Relaxed structures from a DFT study of these cases:
- an As vacancy with added 2 H near the interface of Al2O3 on Ga-terminated GaAs(001)
- an As vacancy near the interface of Al2O3 on Ga-terminated GaAs(001)

They can include metastable forms and reference structures, such as a clean host or a free molecule. Learned potentials proposed many of the starting structures, and made any amorphous part.

A periodic cell (Al56As47Ga56H4O95, charge +1), relaxed in r2SCAN:
258
Lattice="11.3358 0 0 0 11.3358 0 -0.0466 0.1965 31.2178" pbc="T T T"
Ga 8.652 8.694 0.159
Ga 2.561 8.815 0.24
Ga 8.156 2.734 0.257
O 1.724 4.084 0.256
Ga 5.781 5.494 0.33
Ga 0.118 11.248 0.312
Ga 5.261 0.464 0.493
Ga 2.853 2.899 0.99
As 9.807 4.282 1.378
As 1.251 7.141 1.469
As 7.055 7.257 1.479
As 4.095 10.047 1.702
As 9.887 10.05 1.735
As 1.328 1.322 1.911
As 6.962 1.45 1.871
As 4.362 4.433 1.959
Ga 8.453 5.73 2.906
Ga 11.213 2.956 2.981
Ga 2.686 5.835 3.03
Ga 11.29 8.524 3.042
Ga 5.602 8.594 2.993
Ga 8.446 0.036 3.189
Ga 5.699 2.955 3.324
Ga 2.779 11.337 3.29
As 1.324 4.336 4.437
As 9.846 7.111 4.433
As 9.843 1.552 4.5
As 4.159 7.215 4.454
As 6.997 9.946 4.515
As 4.202 1.495 4.603
As 7.133 4.423 4.559
As 1.319 9.91 4.574
Ga 11.258 0.086 5.896
Ga 2.734 2.934 5.918
Ga 11.269 5.736 5.885
Ga 5.588 5.789 5.879
Ga 8.44 8.524 5.888
Ga 5.629 0.061 5.963
Ga 8.474 2.946 5.962
Ga 2.783 8.563 5.962
As 1.339 1.487 7.335
As 7.043 1.508 7.346
As 4.187 4.351 7.305
As 1.353 7.136 7.339
As 7.006 7.162 7.339
As 9.853 9.977 7.297
As 9.888 4.343 7.365
As 4.198 9.99 7.362
Ga 2.775 0.074 8.747
Ga 8.473 0.074 8.721
Ga 5.587 2.916 8.729
Ga 2.783 5.742 8.745
Ga 8.437 5.75 8.743
Ga 11.276 8.579 8.735
Ga 11.271 2.899 8.762
Ga 5.61 8.579 8.769
As 1.366 4.32 10.14
As 7.029 4.316 10.149
As 7.056 10.01 10.137
As 4.181 1.493 10.161
As 9.873 1.46 10.182
As 4.177 7.172 10.188
As 9.849 7.174 10.163
As 1.365 9.988 10.174
Ga 5.659 0.09 11.531
Ga 5.622 5.742 11.548
Ga 11.289 5.739 11.533
Ga -0.005 0.083 11.611
Ga 2.739 2.899 11.559
Ga 8.414 2.865 11.564
Ga 2.735 8.56 11.63
Ga 8.487 8.653 11.572
As 4.162 4.324 12.917
As 9.908 4.262 12.903
As 6.997 1.484 13.017
As 7.077 7.192 12.956
As 4.231 10.046 12.975
As 9.92 10.02 13.03
As 1.388 1.506 13.064
As 1.301 7.103 13.056
Ga 8.544 5.714 14.247
Ga 5.301 8.267 14.207
Ga 5.474 2.886 14.353
Ga 2.769 5.647 14.405
Ga 8.39 11.346 14.404
Ga 2.9 0.145 14.459
Ga 11.231 2.905 14.464
Ga 11.31 8.618 14.495
H 7.483 10.272 15.075
As 6.944 4.435 15.494
As 1.567 9.979 15.791
As 9.754 1.512 15.897
As 1.409 4.219 15.922
As 9.836 6.989 15.861
As 3.978 7.165 15.888
As 4.168 1.611 16.012
Ga 0.131 0.148 16.987
Ga 8.202 3.126 17.002
Ga 5.539 5.709 17.005
H 6.883 10.7 17.072
Ga 0.299 5.938 17.229
Ga 5.862 0.474 17.346
Ga 2.377 2.662 17.622
Ga 2.628 8.638 17.702
Ga 8.529 6.465 17.853
O 0.959 7.643 17.886
O 6.969 2.056 17.989
H 4.919 4.625 17.964
O 6.701 6.859 18.005
O 1.244 1.188 18.184
O 8.828 4.502 18.232
O 11.152 10.278 18.408
O 4.341 8.382 18.608
O 4.681 11.3 18.719
Al 11.104 8.568 18.833
O 0.022 5.12 18.879
O 2.8 3.845 19.025
O 9.577 7.559 19.043
O 2.328 9.95 19.217
Al 5.821 7.59 19.501
Al 1.093 11.248 19.537
Al 10.03 4.068 19.626
Al 7.31 2.351 19.686
Al 4.043 9.727 19.791
O 9.052 2.426 20.023
Al 4.332 4.049 20.109
Al 1.383 4.782 20.122
Al 5.067 0.771 20.176
O 6.352 3.799 20.163
O 4.905 6.032 20.22
O 6.795 0.758 20.342
O 0.272 3.21 20.327
O 1.891 6.635 20.297
O 7.314 6.939 20.447
O 6.048 9.33 20.375
O -0.003 8.649 20.62
Al 8.881 7.656 20.699
O 10.827 11.364 20.654
O 4.301 2.245 20.763
O 9.015 4.961 20.884
Al 7.181 5.233 20.869
O 1.812 0.874 20.989
O 8.74 9.383 21.045
Al 3.469 6.701 21.06
Al 9.679 1.252 21.182
O 3.852 8.439 21.161
Al 7.303 10.477 21.163
O 4.207 10.991 21.244
O 3.042 4.672 21.289
Al 0.591 7.12 21.425
Al 10.389 9.895 21.55
Al 0.855 2.222 21.618
O 0.27 5.341 21.618
Al 3.298 1.211 21.896
O 8.538 0.325 22.103
O 9.86 7.158 22.139
Al 4.986 9.3 22.276
Al 9.985 5.275 22.424
O 10.687 1.908 22.512
O 6.743 5.242 22.574
O 2.142 2.72 22.788
O 6.467 10.347 22.801
O 3.534 6.564 22.931
Al 2.97 4.481 23.047
O 1.041 7.693 23.046
O 6.021 7.891 23.039
O 6.655 2.132 23.246
O 8.996 3.871 23.308
O 10.764 9.768 23.268
Al 5.366 6.207 23.36
O 3.969 0.855 23.496
Al 7.21 3.813 23.536
O 4.616 4.379 23.635
O 3.711 9.403 23.631
Al 7.661 0.343 23.697
Al 10.642 7.603 23.846
Al 2.632 7.92 23.829
Al 9.82 2.453 23.958
O 10.653 5.806 24.045
Al 7.14 8.839 24.1
O 1.471 0.695 24.266
Al 5.338 1.618 24.285
O 8.267 10.176 24.489
Al 0.363 10.675 24.47
Al 3.066 10.894 24.491
Al 1.524 2.56 24.614
O 2.012 4.423 24.557
O 8.751 7.795 24.701
O 8.751 1.38 24.793
O 11.138 3.063 24.927
O 1.746 9.7 25.039
O 5.281 6.295 25.105
O 6.427 0.477 25.182
O 6.804 4.226 25.175
Al 4.999 4.454 25.435
Al 10.848 4.773 25.413
O 4.69 2.644 25.534
O 2.296 7.178 25.491
Al 9.461 9.388 25.509
O 11.003 8.195 25.558
O 6.121 8.958 25.63
O 10.585 10.786 25.82
Al 2.222 5.449 26.027
O 3.981 11.395 25.96
O 9.372 5.127 26.328
Al 1.312 8.47 26.253
Al 7.79 1.14 26.396
O 2.018 2.3 26.372
Al 5.845 7.341 26.367
Al 5.644 10.525 26.382
Al 8.938 7.093 26.511
Al 3.699 1.736 26.617
Al 7.596 4.563 26.736
O 3.73 4.855 26.652
O 0.607 5.207 26.742
O 7.322 6.502 26.847
O 7.918 2.77 27.016
O 8.851 8.912 27.095
O 4.594 7.229 27.594
Al 10.534 11.091 27.551
O 6.684 11.489 27.594
O 9.072 0.688 27.789
Al 0.854 2.298 27.778
O 6.021 4.513 27.794
O 2.079 9.013 27.768
O 4.823 9.831 27.855
O 0.697 0.552 28.018
O 10.66 3.156 27.982
O 9.944 6.918 27.987
Al 10.386 5.17 28.1
O 4.339 1.673 28.233
Al 4.482 5.533 28.27
Al 9.001 2.636 28.414
Al 3.735 8.531 28.404
O 10.999 9.693 28.495
O 8.596 4.506 28.72
Al 9.643 8.548 28.765
Al 4.8 11.302 28.787
Al 1.41 10.349 28.923
O 1.849 2.837 29.124
O 2.996 5.397 29.109
Al 7.677 11.45 29.211
Al 6.923 4.845 29.289
O 3.004 11.288 29.304
Al 3.122 1.717 29.547
O 0.074 5.333 29.586
O 5.656 6.017 29.734
O 8.417 9.839 29.706
Al 1.693 4.574 29.8
O 8.27 1.841 29.866
O 3.517 8.481 30.083
O 5.998 11.442 30.08
H 10.766 0.952 30.392
O 9.771 7.721 30.464
O 1.154 10.127 30.704
O 6.894 4.216 30.924
O 3.935 1.968 31.064
Ga 10.841 6.257 31.141

A periodic cell (Al56As47Ga56H4O95, net moment 1 μB), relaxed in r2SCAN:
258
Lattice="11.3358 0 0 0 11.3358 0 -0.0466 0.1965 31.2178" pbc="T T T"
O 1.723 4.083 0.245
Ga 8.65 8.692 0.159
Ga 2.559 8.816 0.24
Ga 8.152 2.735 0.262
Ga 5.777 5.494 0.332
Ga 0.114 11.249 0.314
Ga 5.255 0.465 0.494
Ga 2.846 2.9 0.99
As 9.801 4.283 1.38
As 1.245 7.144 1.471
As 7.049 7.257 1.48
As 4.087 10.049 1.704
As 9.879 10.05 1.735
As 1.32 1.325 1.911
As 6.952 1.451 1.873
As 4.353 4.433 1.961
Ga 8.442 5.728 2.916
Ga 11.201 2.952 2.993
Ga 2.676 5.834 3.041
Ga 5.591 8.593 3
Ga 11.278 8.523 3.051
Ga 8.432 0.031 3.196
Ga 5.684 2.953 3.334
Ga 2.765 11.336 3.296
As 1.31 4.335 4.443
As 9.832 7.11 4.44
As 9.826 1.549 4.505
As 4.146 7.216 4.461
As 6.98 9.943 4.521
As 4.185 1.493 4.61
As 7.118 4.421 4.567
As 1.304 9.911 4.581
Ga 11.236 0.082 5.913
Ga 2.715 2.93 5.934
Ga 11.25 5.731 5.9
Ga 5.571 5.788 5.895
Ga 8.42 8.519 5.903
Ga 5.605 0.055 5.978
Ga 8.455 2.938 5.977
Ga 2.765 8.562 5.977
As 1.314 1.485 7.347
As 4.167 4.348 7.313
As 1.33 7.136 7.347
As 9.826 9.974 7.308
As 7.021 1.498 7.355
As 9.866 4.336 7.376
As 6.985 7.16 7.354
As 4.171 9.99 7.379
Ga 8.438 0.058 8.748
Ga 5.566 2.909 8.745
Ga 2.737 0.069 8.777
Ga 11.242 2.89 8.787
Ga 2.761 5.742 8.759
Ga 8.411 5.738 8.766
Ga 5.585 8.578 8.794
Ga 11.251 8.578 8.753
As 1.339 4.32 10.149
As 9.836 1.447 10.202
As 4.155 1.492 10.172
As 6.999 4.302 10.164
As 4.148 7.167 10.197
As 9.822 7.173 10.173
As 1.323 9.98 10.2
As 7.023 10.005 10.168
Ga 8.372 2.839 11.598
Ga 2.709 2.898 11.574
Ga 5.604 5.746 11.565
Ga 11.258 5.737 11.55
Ga 8.423 8.599 11.61
Ga 5.588 11.4 11.572
Ga 2.723 8.569 11.655
Ga 11.262 11.393 11.657
As 4.129 4.338 12.922
As 9.873 4.256 12.914
As 6.982 7.186 12.976
As 4.213 9.983 12.998
As 6.946 1.449 13.06
As 1.347 1.503 13.064
As 1.277 7.109 13.059
As 9.82 9.996 13.089
Ga 8.492 5.738 14.217
Ga 2.887 0.127 14.413
Ga 5.445 2.905 14.355
Ga 2.784 5.703 14.422
Ga 11.233 2.936 14.474
Ga 5.581 8.568 14.494
Ga 11.287 8.626 14.497
Ga 8.303 11.318 14.571
H 6.608 9.504 15.229
As 6.924 4.443 15.507
As 9.83 6.973 15.848
As 1.55 9.989 15.779
As 9.778 1.564 15.925
As 1.428 4.241 15.91
As 4.015 7.204 15.857
As 4.139 1.608 15.994
H 6.995 10.856 16.895
Ga 0.14 0.168 16.984
Ga 8.208 3.152 17.007
Ga 5.519 5.732 17.018
Ga 0.303 5.937 17.217
Ga 5.882 0.512 17.287
Ga 2.38 2.673 17.601
Ga 2.681 8.573 17.625
Ga 8.544 6.478 17.843
O 0.976 7.634 17.874
O 6.965 2.083 17.999
H 4.944 4.638 18.02
O 6.718 6.86 18.018
O 1.263 1.196 18.186
O 8.829 4.519 18.25
O 11.164 10.29 18.41
O 4.38 8.366 18.623
O 4.752 11.258 18.679
Al 11.138 8.576 18.818
O 0.032 5.124 18.879
O 2.8 3.853 19.018
O 9.603 7.574 19.037
O 2.346 9.947 19.187
Al 5.853 7.593 19.505
Al 1.121 11.245 19.515
Al 10.042 4.074 19.621
Al 7.327 2.36 19.691
Al 4.037 9.714 19.768
O 9.068 2.431 20.027
Al 5.101 0.755 20.128
Al 4.358 4.054 20.074
Al 1.403 4.778 20.103
O 6.376 3.805 20.182
O 4.948 6.045 20.241
O 6.824 0.757 20.343
O 0.285 3.212 20.329
O 1.915 6.629 20.288
O 6.073 9.322 20.417
O 7.349 6.95 20.455
O 0.027 8.652 20.613
O 4.327 2.233 20.712
Al 8.913 7.669 20.69
O 10.851 11.373 20.659
O 9.037 4.963 20.894
Al 7.202 5.245 20.87
O 1.835 0.872 20.983
Al 3.493 6.702 21.048
O 8.769 9.395 21.049
Al 9.7 1.258 21.181
O 3.848 8.446 21.162
Al 7.33 10.486 21.171
O 4.231 10.993 21.211
O 3.08 4.672 21.275
Al 0.62 7.12 21.414
Al 10.424 9.898 21.54
Al 0.878 2.219 21.61
O 0.3 5.344 21.623
Al 3.337 1.205 21.857
O 8.558 0.34 22.112
O 9.889 7.167 22.134
Al 5.015 9.304 22.244
Al 10.012 5.283 22.419
O 10.71 1.912 22.515
O 6.77 5.255 22.58
O 2.16 2.731 22.778
O 6.49 10.355 22.811
O 3.554 6.564 22.923
Al 2.991 4.483 23.03
O 1.066 7.701 23.037
O 6.037 7.898 23.038
O 6.677 2.142 23.248
O 9.018 3.88 23.318
Al 5.386 6.214 23.349
O 10.784 9.772 23.266
O 3.991 0.864 23.472
Al 7.231 3.823 23.536
O 4.636 4.381 23.627
O 3.736 9.414 23.616
Al 7.679 0.356 23.698
Al 10.668 7.614 23.834
Al 2.661 7.928 23.809
Al 9.84 2.458 23.956
O 10.672 5.819 24.045
Al 7.149 8.86 24.092
O 1.49 0.705 24.259
Al 5.352 1.628 24.274
O 2.035 4.43 24.547
O 8.282 10.189 24.497
Al 0.382 10.685 24.463
Al 3.086 10.903 24.468
Al 1.542 2.571 24.599
O 8.765 7.806 24.699
O 8.769 1.392 24.799
O 11.157 3.071 24.926
O 1.767 9.712 25.027
O 5.293 6.301 25.097
O 6.44 0.491 25.182
O 6.816 4.231 25.176
Al 5.009 4.462 25.423
Al 10.858 4.781 25.408
O 4.698 2.65 25.525
O 2.318 7.187 25.478
O 11.023 8.205 25.55
Al 9.48 9.394 25.502
O 6.132 8.968 25.627
O 10.605 10.792 25.816
O 3.994 11.404 25.944
Al 2.236 5.458 26.013
Al 1.334 8.479 26.235
O 9.383 5.132 26.328
Al 7.801 1.148 26.394
O 2.029 2.307 26.364
Al 5.855 7.349 26.358
Al 5.652 10.535 26.375
Al 8.947 7.103 26.503
Al 3.708 1.741 26.607
O 3.743 4.864 26.646
Al 7.605 4.569 26.736
O 0.622 5.214 26.734
O 7.331 6.511 26.842
O 7.923 2.776 27.02
O 8.867 8.923 27.09
Al 10.542 11.095 27.547
O 4.605 7.238 27.589
O 6.691 11.495 27.594
O 9.081 0.693 27.786
Al 0.86 2.305 27.765
O 6.031 4.522 27.794
O 2.084 9.021 27.758
O 4.826 9.84 27.848
O 0.704 0.56 28.013
O 10.666 3.163 27.977
O 9.951 6.926 27.98
Al 10.391 5.177 28.095
O 4.343 1.678 28.226
Al 4.491 5.541 28.265
Al 9.008 2.641 28.416
Al 3.739 8.539 28.397
O 11.005 9.701 28.498
O 8.602 4.514 28.721
Al 9.65 8.555 28.763
Al 4.805 11.309 28.783
Al 1.415 10.353 28.922
O 1.855 2.845 29.112
O 3.004 5.402 29.103
Al 7.68 11.454 29.211
Al 6.929 4.851 29.291
O 3.008 11.294 29.297
Al 3.124 1.724 29.54
O 0.08 5.341 29.58
O 5.66 6.022 29.733
O 8.417 9.841 29.702
Al 1.699 4.581 29.791
O 8.273 1.844 29.865
O 3.511 8.489 30.074
O 5.999 11.446 30.078
H 10.766 0.947 30.387
O 9.769 7.721 30.459
O 1.158 10.134 30.701
O 6.891 4.215 30.921
O 3.931 1.97 31.06
Ga 10.842 6.256 31.142

A periodic cell (Al56As47Ga56H4O95, charge -1), relaxed in r2SCAN:
258
Lattice="11.3358 0 0 0 11.3358 0 -0.0466 0.1965 31.2178" pbc="T T T"
O 1.725 4.099 0.232
Ga 8.641 8.705 0.158
Ga 2.563 8.836 0.226
Ga 8.146 2.743 0.274
Ga 5.772 5.513 0.342
Ga 0.108 11.267 0.314
Ga 5.244 0.477 0.465
Ga 2.841 2.906 0.966
As 9.786 4.304 1.395
As 1.235 7.172 1.477
As 7.029 7.283 1.499
As 4.071 10.074 1.704
As 9.856 10.075 1.74
As 1.302 1.353 1.914
As 6.922 1.465 1.876
As 4.329 4.449 1.961
Ga 8.416 5.747 2.934
Ga 11.177 2.973 3.011
Ga 5.561 8.619 3.021
Ga 2.648 5.849 3.053
Ga 11.248 8.543 3.06
Ga 8.396 0.05 3.21
Ga 5.651 2.968 3.343
Ga 2.734 11.355 3.303
As 9.784 1.576 4.523
As 1.267 4.366 4.47
As 9.793 7.139 4.46
As 4.101 7.243 4.48
As 4.139 1.519 4.626
As 7.076 4.443 4.583
As 1.262 9.939 4.594
As 6.931 9.98 4.552
Ga 11.182 0.103 5.936
Ga 5.522 5.811 5.917
Ga 11.195 5.757 5.937
Ga 8.367 8.546 5.928
Ga 5.54 0.09 6.023
Ga 2.665 2.952 5.961
Ga 8.404 2.963 6.007
Ga 2.706 8.585 6.006
As 4.106 4.381 7.34
As 9.756 10.01 7.337
As 1.25 1.512 7.372
As 6.952 1.546 7.397
As 9.797 4.371 7.419
As 1.257 7.175 7.389
As 6.925 7.189 7.379
As 4.094 10.017 7.421
Ga 2.638 0.087 8.832
Ga 8.353 0.087 8.788
Ga 11.172 2.909 8.823
Ga 5.5 2.968 8.806
Ga 2.695 5.773 8.792
Ga 8.331 5.775 8.824
Ga 5.52 8.604 8.83
Ga 11.153 8.608 8.806
As 4.091 1.507 10.194
As 9.734 1.492 10.233
As 1.268 4.351 10.175
As 4.076 7.201 10.234
As 9.714 7.218 10.246
As 6.953 10.018 10.215
As 6.896 4.394 10.257
As 1.186 10.021 10.267
Ga 5.523 0.089 11.617
Ga 2.655 2.922 11.581
Ga 8.275 2.89 11.638
Ga 11.179 5.77 11.58
Ga 5.508 5.859 11.718
Ga 2.627 8.593 11.666
Ga 8.317 8.641 11.743
Ga 11.053 11.395 11.749
As 1.217 1.549 13.006
As 4.052 4.34 12.986
As 9.755 4.338 12.956
As 4.086 10.024 13.006
As 6.907 1.457 13.085
As 1.202 7.139 13.071
As 6.809 7.368 13.22
As 9.598 10.059 13.276
Ga 8.367 5.822 14.288
Ga 2.707 0.176 14.363
Ga 5.379 2.847 14.379
Ga 11.157 2.959 14.436
Ga 2.624 5.647 14.442
Ga 11.162 8.611 14.517
Ga 5.23 8.769 14.846
Ga 7.882 11.305 14.93
As 6.929 4.351 15.582
As 9.828 1.391 15.802
As 1.531 9.91 15.75
As 4.096 1.456 15.949
As 1.281 4.227 15.95
As 3.89 7.01 15.948
As 9.779 7.015 15.886
Ga 5.609 10.73 16.451
Ga 8.543 3.107 16.799
Ga 0.225 0.129 17.007
Ga 5.623 5.738 17.086
Ga 0.159 5.92 17.353
Ga 8.295 7.975 17.546
Ga 2.387 2.661 17.586
H 7.886 9.478 17.601
Ga 2.684 8.446 17.662
H 5.966 2.693 17.805
O 0.944 7.597 17.919
O 6.735 6.986 17.977
H 5.098 4.607 18.129
O 1.313 1.182 18.202
O 6.452 1.983 18.244
O 5.101 10.825 18.289
O 8.758 3.603 18.509
O 11.239 10.328 18.481
O 4.381 8.191 18.615
O 2.813 3.893 18.933
Al 11.197 8.62 18.869
O -0.029 5 18.955
O 9.616 7.771 18.982
O 2.465 9.941 19.107
Al 5.483 0.783 19.43
Al 5.91 7.511 19.536
Al 1.236 11.222 19.542
Al 7.595 2.473 19.627
Al 4.208 9.668 19.61
Al 10.122 3.832 19.759
Al 4.447 4.036 19.988
Al 1.469 4.682 20.135
O 7.098 0.66 20.157
O 6.512 3.81 20.225
O 4.981 6.014 20.24
O 4.496 2.157 20.262
O 1.943 6.557 20.281
O 9.188 2.343 20.425
O 0.416 3.1 20.418
O 7.426 6.872 20.444
O 6.193 9.175 20.41
Al 8.964 7.637 20.644
O 0.143 8.613 20.639
O 4.558 11.027 20.762
O 11.019 11.295 20.804
O 9.153 4.915 20.911
Al 7.349 5.194 20.909
O 2.029 0.834 20.984
Al 3.532 6.717 20.994
O 3.902 8.457 21.094
O 8.842 9.349 21.087
Al 7.401 10.474 21.125
O 3.144 4.555 21.231
Al 3.719 1.047 21.447
Al 9.825 1.11 21.387
Al 0.664 7.049 21.431
Al 10.501 9.796 21.586
Al 1.021 2.105 21.716
O 0.407 5.27 21.694
O 9.987 7.13 22.086
O 8.621 0.226 22.211
Al 5.139 9.198 22.155
Al 10.097 5.244 22.438
O 6.864 5.232 22.611
O 10.85 1.78 22.681
O 6.53 10.298 22.779
O 2.104 2.842 22.883
O 3.578 6.566 22.862
Al 2.969 4.486 23.001
O 1.113 7.673 23.04
O 6.096 7.841 23.02
O 4.077 0.835 23.201
O 6.729 2.122 23.225
Al 5.418 6.164 23.302
O 10.8 9.696 23.333
O 9.097 3.844 23.355
Al 7.305 3.787 23.542
O 3.798 9.418 23.499
O 4.646 4.395 23.563
Al 7.7 0.344 23.722
Al 10.723 7.623 23.834
Al 2.714 7.942 23.777
Al 9.909 2.435 24.026
O 10.695 5.83 24.068
Al 7.181 8.858 24.063
Al 5.341 1.61 24.166
O 1.568 0.704 24.252
Al 3.132 10.927 24.291
Al 0.443 10.694 24.455
Al 1.572 2.626 24.613
O 2.077 4.501 24.593
O 8.274 10.195 24.561
O 8.816 7.815 24.681
O 8.786 1.396 24.84
O 1.836 9.686 24.933
O 11.191 3.089 25.013
O 5.292 6.282 25.058
O 6.436 0.512 25.155
O 6.805 4.186 25.176
O 4.631 2.635 25.397
Al 4.987 4.447 25.351
Al 10.901 4.808 25.439
O 2.397 7.211 25.479
Al 9.53 9.398 25.481
O 11.072 8.196 25.569
O 6.129 8.957 25.586
O 10.666 10.795 25.814
O 4.016 11.413 25.797
Al 2.283 5.495 26.045
Al 1.391 8.501 26.189
O 9.402 5.134 26.349
Al 5.852 7.339 26.31
Al 5.651 10.537 26.304
Al 7.798 1.165 26.396
O 2.04 2.309 26.37
Al 3.708 1.715 26.53
Al 8.965 7.115 26.493
Al 7.598 4.576 26.72
O 3.796 4.857 26.657
O 0.656 5.255 26.772
O 7.34 6.514 26.792
O 7.936 2.79 27.046
O 8.905 8.936 27.077
Al 10.55 11.099 27.545
O 4.631 7.249 27.58
O 6.677 11.5 27.576
O 2.092 9.054 27.731
O 9.077 0.685 27.796
Al 0.87 2.321 27.758
O 6.079 4.536 27.834
O 4.805 9.867 27.779
O 0.703 0.578 28.024
O 10.68 3.175 28.001
O 9.933 6.933 27.999
O 4.355 1.679 28.149
Al 10.398 5.193 28.114
Al 4.536 5.55 28.263
Al 9.021 2.665 28.439
Al 3.746 8.559 28.363
O 11.011 9.722 28.524
Al 4.843 11.328 28.726
O 8.646 4.524 28.781
Al 9.659 8.567 28.76
Al 1.43 10.378 28.913
O 1.877 2.869 29.097
O 3.049 5.413 29.113
Al 7.694 11.462 29.193
Al 6.97 4.881 29.319
O 3.035 11.314 29.268
Al 3.154 1.744 29.487
O 0.103 5.375 29.588
O 5.699 6.062 29.746
O 8.41 9.844 29.698
Al 1.721 4.603 29.778
O 8.278 1.852 29.877
O 3.501 8.518 30.043
O 6.002 11.46 30.056
H 10.751 0.964 30.393
O 9.77 7.738 30.471
O 1.177 10.175 30.701
O 6.888 4.231 30.944
O 3.935 1.993 31.024
Ga 10.846 6.271 31.148
